Calculated properties

crystal	space group	method	density of states within about 0.2 eV of the Fermi level [states/eV per atom]	mean Fermi velocity [10⁵ m/s]
Sc2SbTe	P4/mmm	WC	0.507	5.252